Simulation summary

Task: estimate the ωB97M-V//ωB97X-D3(BJ) result for the gas-phase dissociative ionization e⁻ + AlH2(hmds) → AlH(hmds)⁺ (rearranged) + H + 2 e⁻ (hmds: bis(trimethylsilyl)amido) (remark: not checked against measurements).
Answer: thermodynamic energy threshold E_thr at 0 K 9.15 eV

Q: What does r2SCAN-D4//ωB97X-D3(BJ) give for the gas-phase dissociative electron attachment e⁻ + Ge(vinyl)4 → Ge(vinyl)3 + C2H3⁻ (remark: not checked against measurements)?
A: The thermodynamic energy threshold E_thr at 0 K is 2.81 eV.

Q: What does PBE0-D3(BJ)//ωB97X-D3(BJ) give for the gas-phase dissociative ionization e⁻ + TaCl3(OtBu) → TaCl3⁺ + OtBu + 2 e⁻ (remark: not checked against measurements)?
A: The thermodynamic energy threshold E_thr at 0 K is 12.17 eV.

Task: estimate the r2SCAN-D4//ωB97X-D3(BJ) result for the gas-phase ion-pair formation e⁻ + ReO2 → ReO⁺ + O⁻ + e⁻ (remark: not checked against measurements; a ground state's spin is unsure).
Answer: thermodynamic energy threshold E_thr at 0 K 14.02 eV

Q: What does ωB97M-V//ωB97X-D3(BJ) give for the gas-phase dissociative electron attachment e⁻ + PHMe2 → PHMe⁻ + CH3 (remark: not checked against measurements)?
A: The thermodynamic energy threshold E_thr at 0 K is 2.25 eV.

Task: estimate the PBE0-D3(BJ)//ωB97X-D3(BJ) result for the dissociative (e,2e) ionization of gas-phase Co(CO)3(NO) to NO⁺ and neutral Co(CO)3 (remark: not checked against measurements).
Answer: thermodynamic energy threshold E_thr at 0 K 11.40 eV

Task: estimate the B2GP-PLYP-D3(BJ)//ωB97X-D3(BJ) result for the gas-phase ion-pair formation e⁻ + ZnMeI → ZnMe⁺ + I⁻ + e⁻ (remark: not checked against measurements).
Answer: thermodynamic energy threshold E_thr at 0 K 7.77 eV

Q: What does PBE0-D3(BJ)//ωB97X-D3(BJ) give for the gas-phase dissociative electron attachment e⁻ + Ti(OMe) → Ti + OCH3⁻ (remark: not checked against measurements; a ground state's spin is unsure)?
A: The thermodynamic energy threshold E_thr at 0 K is 2.75 eV.

Q: What does r2SCAN-D4//ωB97X-D3(BJ) give for the gas-phase dissociative ionization e⁻ + Ph → C6H4 (SMILES c1ccccc#1) + H⁺ + 2 e⁻ (parent molecule: phenyl radical) (remark: not checked against measurements)?
A: The thermodynamic energy threshold E_thr at 0 K is 17.40 eV.

Q: What does PBE0-D3(BJ)//ωB97X-D3(BJ) give for the gas-phase dissociative ionization e⁻ + nPrCOOH → CH2C(O)OH + C2H5⁺ + 2 e⁻ (parent molecule: butyric acid)?
A: The thermodynamic energy threshold E_thr at 0 K is 11.64 eV.

Q: What does ωB97M-V//ωB97X-D3(BJ) give for the fragmentation of an isolated HfF2(OH)2 molecule into HfF2(OH)⁻ and OH upon electron attachment (remark: not checked against measurements)?
A: The thermodynamic energy threshold E_thr at 0 K is 4.82 eV.

Task: estimate the CCSD(T)//ωB97X-D3(BJ) result for the gas-phase ion-pair formation e⁻ + CH2(SiMe3)2 → (CH3)3SiCH2Si(CH2)(CH3)2⁺ (rearranged) + H⁻ + e⁻ (parent molecule: bis(trimethylsilyl)methane) (remark: not checked against measurements).
Answer: thermodynamic energy threshold E_thr at 0 K 9.50 eV

Task: estimate the PBE0-D3(BJ)//ωB97X-D3(BJ) result for the gas-phase dissociative electron attachment e⁻ + Ir(O2CH)2 → Ir(O2CH) + O2CH⁻ (remark: not checked against measurements; a ground state's spin is unsure).
Answer: thermodynamic energy threshold E_thr at 0 K 1.59 eV

Q: What does PBE0-D3(BJ)//ωB97X-D3(BJ) give for the gas-phase ion-pair formation e⁻ + Sn(OH) → Sn⁺ + OH⁻ + e⁻ (remark: not checked against measurements)?
A: The thermodynamic energy threshold E_thr at 0 K is 9.21 eV.

Task: estimate the CCSD(T)//ωB97X-D3(BJ) result for dissociative electron attachment to gas-phase AlHF2 yielding AlF2⁻ + H (remark: not checked against measurements).
Answer: thermodynamic energy threshold E_thr at 0 K 1.67 eV

Q: What does r2SCAN-D4//ωB97X-D3(BJ) give for the gas-phase dissociative ionization e⁻ + SiH(OEt)2 → Si(OEt)2⁺ + H + 2 e⁻ (remark: not checked against measurements)?
A: The thermodynamic energy threshold E_thr at 0 K is 9.94 eV.

Q: What does B2GP-PLYP-D3(BJ)//ωB97X-D3(BJ) give for the gas-phase dissociative ionization e⁻ + Ta(NMe2)5 → Ta(NMe2)4 + NMe2⁺ + 2 e⁻ (remark: not checked against measurements; a ground state's spin is unsure; the ion is taken intact, though it has a lower isomer)?
A: The thermodynamic energy threshold E_thr at 0 K is 11.86 eV.

Task: estimate the ωB97M-V//ωB97X-D3(BJ) result for the gas-phase dissociative ionization e⁻ + SnMe3(NSi2H6) → SnMe2(NSi2H6) + CH3⁺ + 2 e⁻ (remark: not checked against measurements).
Answer: thermodynamic energy threshold E_thr at 0 K 12.71 eV

Q: What does PBE0-D3(BJ)//ωB97X-D3(BJ) give for the gas-phase DEA reaction GaHCl2 + e⁻ → GaHCl + Cl⁻ (remark: not checked against measurements)?
A: The thermodynamic energy threshold E_thr at 0 K is 0.75 eV.

Task: estimate the r2SCAN-D4//ωB97X-D3(BJ) result for MoF5⁻ formation from gaseous Mo(CF3)F5 by electron-induced dipolar dissociation with loss of CF3⁺ (remark: not checked against measurements).
Answer: thermodynamic energy threshold E_thr at 0 K 7.41 eV

Q: What does ωB97M-V//ωB97X-D3(BJ) give for the gas-phase ion-pair formation e⁻ + TaCl5(PMe3) → TaCl5⁻ + PMe3⁺ + e⁻ (remark: not checked against measurements)?
A: The thermodynamic energy threshold E_thr at 0 K is 6.47 eV.

Task: estimate the PBE0-D3(BJ)//ωB97X-D3(BJ) result for the gas-phase dissociative ionization e⁻ + BMe3(AsH3) → BMe3⁺ + AsH3 + 2 e⁻ (remark: not checked against measurements).
Answer: thermodynamic energy threshold E_thr at 0 K 9.67 eV

Task: estimate the ωB97M-V//ωB97X-D3(BJ) result for the gas-phase dissociative electron attachment e⁻ + GeMe3(Me-amd) → GeMe3⁻ + Me-amd (Me-amd: N,N'-dimethylacetamidinato) (remark: not checked against measurements).
Answer: thermodynamic energy threshold E_thr at 0 K 2.18 eV

Q: What does PBE0-D3(BJ)//ωB97X-D3(BJ) give for the gas-phase dissociative ionization e⁻ + IrO2Cl → IrOCl⁺ + O + 2 e⁻ (remark: not checked against measurements)?
A: The thermodynamic energy threshold E_thr at 0 K is 14.74 eV.

Task: estimate the B2GP-PLYP-D3(BJ)//ωB97X-D3(BJ) result for dissociative electron attachment to gas-phase SnH3(NH2) yielding SnH2(NH2)⁻ + H (remark: not checked against measurements).
Answer: thermodynamic energy threshold E_thr at 0 K 1.26 eV

Task: estimate the PBE0-D3(BJ)//ωB97X-D3(BJ) result for the gas-phase dissociative electron attachment e⁻ + InMe2(SiCl3) → InMe2 + SiCl3⁻ (remark: not checked against measurements).
Answer: thermodynamic energy threshold E_thr at 0 K -0.06 eV

Task: estimate the r2SCAN-D4//ωB97X-D3(BJ) result for dissociative electron attachment to gas-phase YI yielding I⁻ and Y (remark: not checked against measurements; an atom's spin-orbit lowering may be too small).
Answer: thermodynamic energy threshold E_thr at 0 K 0.41 eV

Task: estimate the B2GP-PLYP-D3(BJ)//ωB97X-D3(BJ) result for the fragmentation of an isolated Co(SiH3)(CO)2 molecule into Co(CO)2⁻ and SiH3 upon electron attachment (remark: not checked against measurements; a ground state's spin is unsure).
Answer: thermodynamic energy threshold E_thr at 0 K 1.48 eV

Task: estimate the ωB97M-V//ωB97X-D3(BJ) result for the gas-phase reaction e + MoCl2(CO) → MoCl(CO) + Cl⁺ + 2e (remark: not checked against measurements; a ground state's spin is unsure).
Answer: thermodynamic energy threshold E_thr at 0 K 16.57 eV

Q: What does PBE0-D3(BJ)//ωB97X-D3(BJ) give for dissociative electron attachment to gas-phase AsH2(NCO) yielding AsH(NCO)⁻ + H (remark: not checked against measurements)?
A: The thermodynamic energy threshold E_thr at 0 K is 1.24 eV.

Task: estimate the ωB97M-V//ωB97X-D3(BJ) result for the gas-phase dissociative ionization e⁻ + InH2(NMe2) → InH2⁺ + NMe2 + 2 e⁻ (remark: not checked against measurements).
Answer: thermodynamic energy threshold E_thr at 0 K 9.36 eV

Q: What does ωB97M-V//ωB97X-D3(BJ) give for the gas-phase ion-pair formation e⁻ + IrCp(CO)(N2) → Ir(CO)(N2)⁺ + Cp⁻ + e⁻ (remark: not checked against measurements; far from the other functionals)?
A: The thermodynamic energy threshold E_thr at 0 K is 9.73 eV.